a-InGaZnO4 (cooling rate 3 K/ps), O atom (bonded to 2 In and 2 Zn; 3.51 Å from the defect) at an O vacancy (charge 0; the missing O was bonded to 1 In, 1 Ga and 1 Zn; nearest metals Zn at 1.5 Å, In at 1.6 Å, Ga at 2.6 Å, Ga at 3.3 Å and In at 3.7 Å) / LAK on r²SCAN geometries (remark: such values missed their lab check; a learned potential made the glass) / quadrupole coupling C_Q of ¹⁷O: 2.99 MHz
amorphous indium gallium zinc oxide with an atomic ratio of In:Ga:Zn = 3:1:1, O atom (bonded to 2 In and 1 Ga; 3.11 Å from the defect) at an O vacancy holding one H (charge -1; as H on metal; the missing O was bonded to 2 In and 2 Zn; nearest metals Zn at 1.8 Å, Zn at 1.9 Å, In at 2.1 Å, In at 2.6 Å and Zn at 3.7 Å) / r2SCAN meta-GGA (remark: such values missed their lab check; a learned potential made the glass; it may ionize in a larger cell; metals trap two of the electrons, and in HSE06 such forms are almost never as stable as charge +1) / quadrupole coupling C_Q of ¹⁷O: 3.94 MHz / field-gradient asymmetry η: 0.64
amorphous In-Zn oxide (In:Zn = 1:1), O atom (bonded to 3 In and 1 Zn; 2.76 Å from the defect) at an O vacancy (charge +2; the missing O was bonded to 2 In and 2 Zn; nearest metals In at 2.2 Å, Zn at 2.3 Å, Zn at 2.5 Å, In at 2.7 Å and Zn at 2.9 Å) / LAK on r²SCAN geometries (remark: such values missed their lab check; a learned potential made the glass; includes a lasting rearrangement of the glass) / quadrupole coupling C_Q of ¹⁷O: -3.78 MHz
amorphous Ga-Zn oxide (Ga:Zn = 1:1), O atom (bonded to 2 Ga and 1 Zn; 1.98 Å from the defect) at an O vacancy holding two H (charge +2; as one H on metal and a hydroxyl; the missing O was bonded to 1 Ga and 2 Zn; nearest metals Ga at 1.7 Å, Zn at 2.1 Å, Zn at 2.1 Å, Zn at 2.9 Å and Zn at 3.8 Å) / HSE06 on r²SCAN geometries (remark: such values missed their lab check; a learned potential made the glass) / quadrupole coupling C_Q of ¹⁷O: -3.71 MHz
amorphous In-Ga mixed oxide with a molar In-to-Ga ratio of 1:2, O atom (bonded to 3 Ga at 1.86 to 1.92 Å), pristine, quenched model 6 / LAK on r²SCAN geometries (remark: such values missed their lab check; a learned potential made the glass) / quadrupole coupling C_Q of ¹⁷O: 5.95 MHz
amorphous In-Zn oxide (In:Zn = 1:5), O atom (bonded to 1 In and 3 Zn; 3.92 Å from the defect) at an O vacancy (charge 0; the missing O was bonded to 1 In and 3 Zn; nearest metals Zn at 1.7 Å, Zn at 1.9 Å, Zn at 2.0 Å, In at 2.6 Å and Zn at 3.1 Å) / HSE06 on r²SCAN geometries (remark: such values missed their lab check; a learned potential made the glass; it may ionize in a larger cell) / quadrupole coupling C_Q of ¹⁷O: -2.38 MHz
amorphous In-Zn mixed oxide with a molar In-to-Zn ratio of 2:1, O atom (bonded to 2 In and 1 Zn; 3.03 Å from the defect) at interstitial H (charge -1; as H on metal; nearest metals Zn at 1.6 Å, Zn at 2.4 Å, In at 2.7 Å, In at 3.3 Å and In at 3.4 Å) / HSE06 on r²SCAN geometries (remark: such values missed their lab check; a learned potential made the glass; usually not the lowest form at this charge) / quadrupole coupling C_Q of ¹⁷O: 5.32 MHz
amorphous In-Ga oxide (In:Ga = 1:1), O atom (bonded to 2 In and 1 Ga; 3.06 Å from the defect) at an O vacancy (charge +2; the missing O was bonded to 3 Ga; nearest metals Ga at 2.0 Å, Ga at 2.2 Å, Ga at 2.3 Å, Ga at 3.2 Å and In at 3.5 Å) / LAK on r²SCAN geometries (remark: such values missed their lab check; a learned potential made the glass) / quadrupole coupling C_Q of ¹⁷O: 4.06 MHz
amorphous Ga-Zn mixed oxide with a molar Ga-to-Zn ratio of 5:1, O atom (bonded to 3 Ga; 3.21 Å from the defect) (the lower in coupling of 2 such) at an O vacancy (charge 0; the missing O was bonded to 3 Ga; nearest metals Ga at 1.6 Å, Ga at 1.6 Å, Ga at 2.9 Å, Zn at 3.7 Å and Ga at 3.7 Å) / LAK on r²SCAN geometries (remark: such values missed their lab check; a learned potential made the glass) / quadrupole coupling C_Q of ¹⁷O: 4.29 MHz
amorphous indium gallium zinc oxide with an atomic ratio of In:Ga:Zn = 2:3:1, O atom (bonded to 1 In, 1 Ga and 2 Zn; 3.47 Å from the defect) at an O vacancy (charge +2; the missing O was bonded to 1 In, 2 Ga and 1 Zn; nearest metals Zn at 2.2 Å, Ga at 2.3 Å, Ga at 2.3 Å, In at 2.5 Å and Ga at 3.3 Å) / LAK on r²SCAN geometries (remark: such values missed their lab check; a learned potential made the glass; includes a lasting rearrangement of the glass) / quadrupole coupling C_Q of ¹⁷O: -1.70 MHz
amorphous indium gallium zinc oxide with an atomic ratio of In:Ga:Zn = 1:1:2, O atom (bonded to 3 In and 1 Ga; 3.63 Å from the defect) at interstitial H (charge +1; as a hydroxyl; nearest metals Ga at 2.5 Å, In at 2.7 Å, Zn at 2.7 Å, Zn at 2.7 Å and Zn at 2.9 Å) / LAK on r²SCAN geometries (remark: such values missed their lab check; a learned potential made the glass) / quadrupole coupling C_Q of ¹⁷O: -2.55 MHz
amorphous Ga-Zn mixed oxide with a molar Ga-to-Zn ratio of 1:5, O atom (bonded to 1 Ga and 2 Zn; 2.95 Å from the defect) at an O vacancy (charge +2; the missing O was bonded to 4 Zn; nearest metals Zn at 2.1 Å, Zn at 2.4 Å, Zn at 2.5 Å, Zn at 2.5 Å and Zn at 3.0 Å) / LAK on r²SCAN geometries (remark: such values missed their lab check; a learned potential made the glass) / quadrupole coupling C_Q of ¹⁷O: 4.62 MHz
amorphous In-Ga-Zn oxide (In:Ga:Zn = 1:4:1), O atom (bonded to 1 In and 2 Ga; 3.48 Å from the defect) at interstitial H (charge -1; as a hydroxyl; nearest metals Ga at 2.3 Å, Ga at 2.4 Å, Ga at 2.6 Å, Ga at 2.7 Å and Ga at 2.8 Å) / r2SCAN meta-GGA (remark: such values missed their lab check; a learned potential made the glass; metals trap two of the electrons, and in HSE06 such forms are almost never as stable as charge +1; includes a lasting rearrangement of the glass) / quadrupole coupling C_Q of ¹⁷O: 6.73 MHz / field-gradient asymmetry η: 0.17
amorphous In-Ga oxide (In:Ga = 1:5), O atom (bonded to 3 Ga at 1.86 to 1.97 Å), defect-free, quenched sample 8 / LAK on r²SCAN geometries (remark: such values missed their lab check; a learned potential made the glass) / quadrupole coupling C_Q of ¹⁷O: 5.23 MHz
amorphous In-Zn mixed oxide with a molar In-to-Zn ratio of 1:2, O atom (bonded to 3 In and 1 Zn; 3.04 Å from the defect) at an O vacancy holding one H (charge -1; as H on metal; the missing O was bonded to 2 In and 2 Zn; nearest metals Zn at 1.9 Å, In at 2.1 Å, Zn at 2.4 Å, In at 2.5 Å and Zn at 2.9 Å) / r2SCAN meta-GGA (remark: such values missed their lab check; a learned potential made the glass; it may ionize in a larger cell; metals trap two of the electrons, and in HSE06 such forms are almost never as stable as charge +1; includes a lasting rearrangement of the glass) / quadrupole coupling C_Q of ¹⁷O: -3.45 MHz / field-gradient asymmetry η: 0.59
amorphous indium gallium zinc oxide with an atomic ratio of In:Ga:Zn = 2:1:3, O atom (bonded to 2 In and 1 Zn; 3.12 Å from the defect) at an O vacancy (charge +2; the missing O was bonded to 2 In and 1 Zn; nearest metals Zn at 2.1 Å, In at 2.4 Å, In at 2.8 Å, Zn at 3.1 Å and Zn at 3.1 Å) / HSE06 on r²SCAN geometries (remark: such values missed their lab check; a learned potential made the glass; includes a lasting rearrangement of the glass) / quadrupole coupling C_Q of ¹⁷O: 5.52 MHz
amorphous In-Ga-Zn oxide (In:Ga:Zn = 5:1:6), O atom (bonded to 1 In, 1 Ga and 2 Zn; 3.97 Å from the defect) at interstitial H (charge -1; as a hydroxyl; nearest metals Zn at 2.4 Å, Zn at 2.4 Å, Zn at 2.4 Å, Ga at 2.6 Å and In at 2.7 Å) / HSE06 on r²SCAN geometries (remark: such values missed their lab check; a learned potential made the glass; it may ionize in a larger cell; metals trap two of the electrons, and in HSE06 such forms are almost never as stable as charge +1; includes a lasting rearrangement of the glass) / quadrupole coupling C_Q of ¹⁷O: -2.81 MHz
amorphous In-Zn mixed oxide with a molar In-to-Zn ratio of 5:1, O atom (bonded to 4 In; 2.74 Å from the defect) at an O vacancy holding two H (charge +2; as one H on metal and a hydroxyl; the missing O was bonded to 2 In and 1 Zn; nearest metals Zn at 1.8 Å, In at 2.2 Å, In at 2.5 Å, In at 3.4 Å and In at 3.4 Å) / r2SCAN meta-GGA (remark: such values missed their lab check; a learned potential made the glass) / quadrupole coupling C_Q of ¹⁷O: 3.50 MHz / field-gradient asymmetry η: 0.72
amorphous In-Ga oxide (In:Ga = 2:1), O atom (bonded to 1 In and 2 Ga at 1.84 to 2.04 Å), defect-free, quenched sample 6 / LAK on r²SCAN geometries (remark: such values missed their lab check; a learned potential made the glass) / quadrupole coupling C_Q of ¹⁷O: 5.06 MHz
amorphous Ga-Zn oxide (Ga:Zn = 2:1), O atom (bonded to 1 Ga and 3 Zn; 3.27 Å from the defect) at interstitial H (charge +1; as a hydroxyl; nearest metals Ga at 2.4 Å, Zn at 2.4 Å, Ga at 2.6 Å, Ga at 3.1 Å and Ga at 3.3 Å) / HSE06 on r²SCAN geometries (remark: such values missed their lab check; a learned potential made the glass) / quadrupole coupling C_Q of ¹⁷O: -3.63 MHz
amorphous indium gallium zinc oxide with an atomic ratio of In:Ga:Zn = 3:1:2, O atom (bonded to 4 In; 3.11 Å from the defect) at an O vacancy with one H 2.8 Å away (charge -1; as H on metal; the missing O was bonded to 2 In, 1 Ga and 1 Zn; the metals nearest to the vacant site are In at 1.5 Å, In at 2.1 Å, Zn at 2.2 Å, Ga at 2.2 Å and Ga at 3.4 Å) / HSE06 on r²SCAN geometries (remark: such values missed their lab check; a learned potential made the glass; metals trap two of the electrons, and in HSE06 such forms are almost never as stable as charge +1) / quadrupole coupling C_Q of ¹⁷O: 1.95 MHz
amorphous Ga-Zn mixed oxide with a molar Ga-to-Zn ratio of 1:2, O atom (bonded to 1 Ga and 3 Zn; 3.63 Å from the defect) at an O vacancy with one H 3.9 Å away (charge -1; as H on metal; the missing O was bonded to 4 Zn; the metals nearest to the vacant site are Zn at 1.6 Å, Zn at 1.8 Å, Zn at 1.9 Å, Zn at 2.1 Å and Zn at 2.9 Å) / HSE06 on r²SCAN geometries (remark: such values missed their lab check; a learned potential made the glass; it may ionize in a larger cell; metals trap two of the electrons, and in HSE06 such forms are almost never as stable as charge +1) / quadrupole coupling C_Q of ¹⁷O: 1.93 MHz
amorphous indium gallium zinc oxide with an atomic ratio of In:Ga:Zn = 1:3:6, O atom (bonded to 2 Ga and 1 Zn; 3.29 Å from the defect) at interstitial H (charge -1; as H on metal; nearest metals Ga at 1.6 Å, Ga at 2.0 Å, Ga at 2.9 Å, In at 3.0 Å and Zn at 3.3 Å) / LAK on r²SCAN geometries (remark: such values missed their lab check; a learned potential made the glass; usually not the lowest form at this charge) / quadrupole coupling C_Q of ¹⁷O: 5.15 MHz
amorphous In-Ga-Zn oxide (In:Ga:Zn = 3:2:1), O atom (bonded to 1 In, 1 Ga and 1 Zn; 3.18 Å from the defect) at interstitial H (charge -1; as a hydroxyl; nearest metals Ga at 2.6 Å, In at 2.7 Å, In at 2.8 Å, In at 3.0 Å and In at 3.4 Å) / HSE06 on r²SCAN geometries (remark: such values missed their lab check; a learned potential made the glass; it may ionize in a larger cell; metals trap two of the electrons, and in HSE06 such forms are almost never as stable as charge +1) / quadrupole coupling C_Q of ¹⁷O: 5.03 MHz